Simulation summary

- Ru(chd) adsorbed on Ru(0001), chd: 1,3-cyclohexadiene: optB88-vdW//rev-vdW-DF2 (remark: the same calculation in rev-vdW-DF2 missed its lab check) E_form (ref. Ru(s), CH4(g), H2(g)) 5.49 eV
- bixbyite In2O3 in Ia-3, Ge on In's site next to N on O's site, charge 0, C1 symmetry: r2SCAN N–Ge bond length at the defect 1.921 Å, net spin magnetic moment 0 μ_B
- Mo in Im-3m, free-standing 0.63 nm thick (100) film, 4 atomic layers, with 10.1 F atoms/nm² adsorbed in an ordered layer on the top face, 300 K, current along [011]: r2SCAN (remark: not checked against measurements; for the clean film: magnetic here, unlike the bulk, perhaps spuriously; for the clean film: functionals differ widely on its moments) G_bal/G_bal,clean along the same crystal direction 0.692
- surface reaction CH3C_ads → CH3_ads + C_ads at the Al/Ni-terminated (110) surface of NiAl: rev-vdW-DF2 C···C distance in the TS, breaking bond 2.15 Å, TS imaginary mode frequency with a frozen slab (absolute value) 377 cm^-1, net Bader charge on the adsorbate in the activated complex -1.67 e, zero-point energy correction to the forward activation energy -0.07 eV
- NbAs in I4_1md, substrate-free layer, 0.59 nm thick, parallel to the (001) plane, 4 atomic layers, unlike faces with the top one Nb-terminated, with 8.3 O atoms/nm² adsorbed in an ordered layer on the top face, 300 K, current along the more conductive in-plane <100> axis: PBEsol on rescaled r2SCAN geometries (remark: not checked against measurements) ballistic conductance per unit width 3.96 G₀/nm, ballistic electrical conductance divided by cross-section area 0.525 ×10¹⁵ S/m², ballistic conductance per unit area relative to bulk 9.66, (σ/τ)/(σ/τ)_bulk at equal constant τ 9.51, G_bal/G_bal,clean along the same crystal direction 0.837
- a-InGaZnO4, O atom (bonded to 1 In, 2 Ga and 1 Zn; 2.70 Å from the defect) at an O vacancy (charge 0; the missing O was bonded to 2 Ga and 1 Zn; nearest metals Ga at 1.3 Å, Zn at 1.9 Å, Ga at 2.5 Å, Ga at 3.1 Å and Zn at 3.4 Å): LAK on r2SCAN geometries (remark: such values missed their lab check; a learned potential made the glass) ¹⁷O quadrupolar coupling constant C_Q 2.62 MHz
- RuOF4 + Si2H6 → RuO(SiH3)F3 + SiH3F (silylation, gas phase): ωB97M-V//ωB97X-D3(BJ) (remark: not checked against measurements; a species has a lower, rearranged form) enthalpy change from reactants to products at 298 K -245.6 kJ mol⁻¹, Gibbs free energy of reaction at 100 °C and 1 bar -251.9 kJ mol⁻¹, Gibbs free energy of reaction at 200 °C and 1 bar -253.3 kJ mol⁻¹, Gibbs free energy of reaction at 300 °C and 1 bar -254.6 kJ mol⁻¹, Gibbs free energy of reaction at 400 °C and 1 bar -255.8 kJ mol⁻¹
- gaseous SnO(OH)⁻, singlet, anion of: hydroxooxotin: ωB97X-D3(BJ) stockholder (Hirshfeld) charge on Sn 0.07 e, Hirshfeld net atomic charge of the lone O substituent at the central Sn -0.68 e, total Hirshfeld charge on the hydroxido ligand -0.39 e
- zincblende AlN with 8.33% Y cation substitution, stress-free, one quasi-random Al44Y4N48 cell: r2SCAN (remark: not checked against measurements) cell parameter a 4.443 Å
- amorphous Al2SiO5, reaction Al-O + H2O → Al-OH + H-O of one molecule with one Al-O bond, at one 1.87 Å bond picked as typical, with the attacked Al bonded to 5 O, and the leaving O to 4 Al at angles of 84°, 123° and 138° to the bond, at the transition state: r2SCAN+rVV10 (remark: a learned potential made the glass; the highest of 2 saddles) imaginary frequency ωi of the unstable mode in an otherwise rigid glass 356 cm^-1, distance between the attacked Al and the leaving O 3.00 Å, separation between the Al under attack and the incoming molecule's O 1.85 Å, O(molecule)–H(transferred) distance 1.56 Å, distance of the transferred hydrogen atom from the leaving oxygen atom 0.99 Å
- amorphous gallium zinc oxide with an atomic Ga:Zn ratio of 2:1, Zn atom (bonded to 4 O; 3.61 Å from the defect) at an O vacancy holding one H (charge +1; as H on metal; the missing O was bonded to 3 Ga; nearest metals Ga at 1.9 Å, Ga at 2.4 Å, Ga at 2.6 Å, Ga at 3.0 Å and Zn at 3.3 Å): HSE06 on r2SCAN geometries (remark: such values missed their lab check; a learned potential made the glass; includes a lasting rearrangement of the glass) nuclear quadrupole coupling constant C_Q of ⁶⁷Zn -36.0 MHz
- Ir3Ge7-type Mo3Sb7: r2SCAN unit-cell edge length a 9.620 Å [lab value: a = 9.591 Å (Ir3Ge7 type)]
- [In(H2O)6]³⁺(aq) + C3H4N2(aq) ⇌ [In(C3H4N2)(H2O)5]³⁺(aq) + H2O, ligand, in any protonation state: pyrazole: r2SCAN-D4/SMD//B3LYP-D4 with no outer waters (remark: the same calculation in ωB97M-V/SMD missed its lab check; the method's mean absolute error on like measurements is 8.8 log units; a structure keeps a stray imaginary mode) log stability constant (log₁₀ K) at 25 °C 2.7
- gas-phase dissociative ionization e⁻ + GeCl3(SMe) → GeCl3⁺ + SMe + 2 e⁻: B2GP-PLYP-D3(BJ)//ωB97X-D3(BJ) (remark: not checked against measurements) thermochemical reaction threshold ΔE(0 K) 11.54 eV
- Cu(100) (clean surface), ordered monolayer of the phosphonic acid C6H7O3P (R-PO(OH)2 → RPO3* + H2, R = phenyl), 3.94 molecules per nm², 2 per cell: optB88-vdW on rev-vdW-DF2 geometries (remark: not checked against measurements) energy change per molecule on reaction of the gas with the uncoated surface (negative if energy is released) -1.86 eV
- surface reaction SiH2OC(CH3)(CHC(CH3)(O))_ads → acac_ads + SiH2_ads on Ni(111), acac: acetylacetonate: rev-vdW-DF2 (remark: the saddle has no imaginary mode on a rigid slab) TS O···Si distance (bond cleavage) 2.52 Å, net Bader charge on the adsorbate in the activated complex -0.48 e, zero-point energy correction to the forward activation energy -0.04 eV
- Ta2C in P-3m1, cobalt on the carbon site: r2SCAN QTAIM atomic charge q(Co) -1.51 e, magnetic moment on the Co atom 0.0 μ_B, V_rel 9.4 Å³, minimum Co-Ta distance 2.30 Å
- m-HfO2(-111) fluorinated to 18.3 F per nm², reaction Hf* + 4 F* + SiBr4(g) → Hf vacancy + HfF3Br(g) + SiFBr3(g) at a top Hf atom (originally bonded to already come out onto the surface, 6.3 Å from its site, and has 6 F), in a rebuilt form of the surface, 1.31 nm² cell: r2SCAN+rVV10 (remark: this method missed its lab check on which materials etch; the surface has many rebuilt forms, and lower ones may exist; the surface is metastable, as it has a lower form) energy change of the overall reaction per etched atom 2.48 eV
- polar orthorhombic (Pca21) HfO2 with Ti on 12.5% of the cation sites, (001) film at -2% biaxial strain, one quasi-random Hf28Ti4O64 cell: r2SCAN+rVV10 mean Z* of Ti 5.19 e, mean Z* of Hf 5.26 e, mean Z* of O -2.63 e
- the gas-phase protolysis Co(CH2CHCH2)(CO)3 + HCl → CoCl(CO)3 + CH3CHCH2: ωB97M-V//ωB97X-D3(BJ) Eckart tunnelling correction κ (triplet path, highest transition state, 100 °C) 1.1, Eckart tunnelling correction κ (triplet path, highest transition state, 200 °C) 1.1, Eckart tunnelling correction κ (triplet path, highest transition state, 300 °C) 1, Eckart tunnelling correction κ (triplet path, highest transition state, 400 °C) 1
- rutile-structured TiO2 with 2 lanthanum substituted for titanium and 1 missing oxygen atom per 8 formula units, lowest arrangement found, (110) film at -2% biaxial strain, space group P1, the ideal rutile cell's axes a ≤ b, single domain at 0 K and fixed strain: r2SCAN+rVV10 with PBEsol's Born charges and ε∞ (remark: this method missed its lab check; the rutile cell is probably only metastable; the rutile cell is partly reconstructed; for one orientation of the dopants; undoped rutile TiO2 comes out much too soft) large-signal out-of-plane permittivity over ±1 MV/cm 13.6, out-of-plane induced polarization at 1 MV/cm (stiffer sense) 1.11 μC/cm2, volumetric energy storage density (ESD) at 1 MV/cm across the film thickness in the stiffer bias polarity 0.55 J/cm³
- an isolated pair of neutral Sr and Pt atoms, lowest electronic state found, relative to the separate atoms: scalar-relativistic PBE0 (remark: not checked against measurements; lacks spin-orbit coupling, which matters here) E_int at R = 1.8 Å 2.059 eV, E_int at R = 2 Å -1.713 eV, E_int at R = 2.2 Å -3.099 eV
- amorphous multicomponent oxide with In, Ga and Zn cations in a mole ratio of 5:1:6, O atom (bonded to 2 In and 1 Zn; 2.59 Å from the defect) at interstitial H (charge -1; as H on metal; nearest metals Zn at 1.7 Å, In at 2.0 Å, In at 2.6 Å, Zn at 3.0 Å and Ga at 3.1 Å): r2SCAN (remark: such values missed their lab check; a learned potential made the glass; usually not the lowest form at this charge; the sign means little, as η is near 1) ¹⁷O quadrupolar coupling constant C_Q 3.04 MHz, quadrupolar asymmetry parameter ηQ 0.94
- 4H-SiC in P6_3mc, native carbon interstitial, 4H polytype, charge 0, Cs symmetry, local vibrational mode: the highest of 4, mainly a stretch of C-C: RPBE at r2SCAN's lattice (remark: the ground state's spin is unsure) harmonic frequency ω 1456 cm^-1